Simulation summary

added argon atom in amorphous TiSi, in one cell, at the most stable site, with nearby atoms Ti 2.63, Ti 3.04, Ti 3.14, Ti 3.18, Ti 3.26 Å away, without zero-point energy
functional: DFT (r2SCAN)
remark: not checked against measurements; a most stable site has a host atom moved to another place, and a lower one may have been missed; a learned potential made the glass
dissolution energy at the most stable site per atom, from Ar gas: 4.43 eV

added argon atom in amorphous MoN, in one cell, at the most stable site, with nearby atoms Mo 2.82, Mo 2.86, N 2.92, N 2.96, N 3.10, N 3.21, N 3.23, Mo 3.31, Mo 3.35, Mo 3.39, Mo 3.43 Å away, without zero-point energy
functional: PBEsol on rescaled r2SCAN geometries
remark: not checked against measurements; the glass itself settled at a site, which makes this unsure; a most stable site has a host atom moved to another place, and a lower one may have been missed; a learned potential made the glass
dissolution energy at the most stable site per atom, from Ar gas: 2.60 eV

added oxygen atom in amorphous Ru₅₀Zr₅₀, in one cell, at the most stable site, with nearby atoms Zr 2.08, Zr 2.08, Zr 2.15, Zr 2.40, Zr 2.47 Å away, without zero-point energy
functional: DFT (r2SCAN)
remark: not checked against measurements; a learned potential made the glass
solution energy E_sol at the lowest-energy site (per atom, referenced to triplet O₂ gas): -4.94 eV

added fluorine atom in amorphous Ru₇₀Ta₃₀, in one cell, at the most stable site, with nearby atoms Ta 2.08, Ta 2.10, Ru 2.33, Ru 2.35 Å away, without zero-point energy
functional: DFT (r2SCAN)
remark: not checked against measurements; a learned potential made the glass
E_sol (most stable site, per atom, vs. F₂ gas): -2.13 eV

added fluorine atom in amorphous Cu₅₀Ta₅₀, in one cell, at the most stable site, with nearby atoms Ta 2.14, Ta 2.15, Ta 2.23, Ta 2.26 Å away, without zero-point energy
functional: RPBE on rescaled r2SCAN geometries
remark: not checked against measurements; a learned potential made the glass
E_sol (most stable site, per atom, vs. F₂ gas): -2.00 eV

added oxygen atom in amorphous W₂N, in one cell, at the most stable site, with nearby atoms W 2.03, W 2.03, W 2.10, W 2.35 Å away, without zero-point energy
functional: PBEsol on rescaled r2SCAN geometries
remark: not checked against measurements; a cell of the glass isn't fully settled; a most stable site has a host atom moved to another place, and a lower one may have been missed; a learned potential made the glass
solution energy E_sol at the lowest-energy site (per atom, referenced to triplet O₂ gas): -3.06 eV

added chlorine atom in amorphous Ta₅₀N₃₂O₁₈, mean over cells, without zero-point energy
functional: RPBE on rescaled r2SCAN geometries
remark: not checked against measurements; a cell of the glass isn't fully settled; a most stable site has a host atom moved to another place, and a lower one may have been missed; a learned potential made the glass
E_sol (most stable site, per atom, vs. Cl₂ gas): -0.96 eV

an extra H atom in amorphous Ta4N, in one cell, at the most stable site, with nearby atoms Ta 1.96, Ta 2.00, Ta 2.05, Ta 2.06 Å away, without zero-point energy
functional: PBEsol on rescaled r2SCAN geometries
remark: not checked against measurements; a learned potential made the glass
E_sol (most stable site, per atom, vs. H₂ gas): -0.71 eV

added bromine atom in amorphous TiSi, in one cell, at the most stable site, with nearby atoms Ti 2.53, Ti 2.56, Ti 2.56, Ti 2.62, Ti 2.70, Ti 2.71, Ti 3.23 Å away, without zero-point energy
functional: RPBE on rescaled r2SCAN geometries
remark: not checked against measurements; a site's energy may be too low, if the glass itself settled; a most stable site has a host atom moved to another place, and a lower one may have been missed; a learned potential made the glass
E_sol (most stable site, per atom, vs. Br₂ gas): 0.57 eV

added hydrogen atom in amorphous Ru₃₇Ta₃₇N₂₆, in one cell, at the most stable site, with nearby atoms Ru 1.68, Ta 2.01, Ta 2.10 Å away, without zero-point energy
functional: PBEsol on rescaled r2SCAN geometries
remark: not checked against measurements; a learned potential made the glass
E_sol (most stable site, per atom, vs. H₂ gas): -0.50 eV

an extra H atom in amorphous W64B20N16, mean over cells, without zero-point energy
functional: RPBE on rescaled r2SCAN geometries
remark: not checked against measurements; a learned potential made the glass
E_sol (most stable site, per atom, vs. H₂ gas): 0.09 eV

added nitrogen atom in amorphous Ta₄N, mean over cells, without zero-point energy
functional: PBEsol on rescaled r2SCAN geometries
remark: not checked against measurements; a learned potential made the glass
E_sol (most stable site, per atom, vs. N₂ gas): -2.94 eV

an extra N atom in amorphous Ti35Al15N50, in one cell, at the most stable site, with nearby atoms Al 1.88, Ti 2.05, Ti 2.08, Ti 2.09, Ti 2.09 Å away, without zero-point energy
functional: RPBE on rescaled r2SCAN geometries
remark: not checked against measurements; a learned potential made the glass
E_sol (most stable site, per atom, vs. N₂ gas): -1.29 eV

an extra Cl atom in amorphous Ta50Si20N30, in one cell, at the most stable site, with nearby atoms Ta 2.46, Ta 2.50, Ta 2.51, Ta 2.57 Å away, without zero-point energy
functional: RPBE on rescaled r2SCAN geometries
remark: not checked against measurements; the glass itself settled at a site, which makes this unsure; a learned potential made the glass
E_sol (most stable site, per atom, vs. Cl₂ gas): 0.29 eV

an extra He atom in amorphous MoN, in one cell, at the most stable site, with nearby atoms N 2.21, N 2.28, N 2.30, N 2.36, N 2.41, N 2.46, Mo 2.60, Mo 2.65, Mo 2.74, Mo 2.79, Mo 2.82, Mo 2.85, Mo 3.04 Å away, without zero-point energy
functional: RPBE on rescaled r2SCAN geometries
remark: not checked against measurements; a learned potential made the glass
dissolution energy at the most stable site per atom, from He gas: 1.23 eV

added carbon atom in amorphous Ta₃₆Si₁₄N₅₀, in one cell, at the most stable site, with nearby atoms Ta 2.03, Ta 2.21, Ta 2.25, Ta 2.39, Ta 2.58 Å away, without zero-point energy
functional: RPBE on rescaled r2SCAN geometries
remark: not checked against measurements; a most stable site has a host atom moved to another place, and a lower one may have been missed; a learned potential made the glass
E_s at the most stable site per atom (diamond reference): -0.34 eV

added sulfur atom in amorphous Ti₃₅Si₂₂N₄₃, in one cell, at the most stable site, with nearby atoms Ti 2.43, Ti 2.55, Ti 2.58, Ti 2.61 Å away, without zero-point energy
functional: RPBE on rescaled r2SCAN geometries
remark: not checked against measurements; a site's energy may be too low, if the glass itself settled; a learned potential made the glass
solution energy E_sol at the lowest-energy site (per atom, referenced to triplet S₂ gas): -2.42 eV

added fluorine atom in amorphous Ta₅₀N₃₂O₁₈, mean over cells, without zero-point energy
functional: PBEsol on rescaled r2SCAN geometries
remark: not checked against measurements; a site's energy may be too low, if the glass itself settled; a cell of the glass isn't fully settled; a most stable site has a host atom moved to another place, and a lower one may have been missed; a learned potential made the glass
E_sol (most stable site, per atom, vs. F₂ gas): -4.22 eV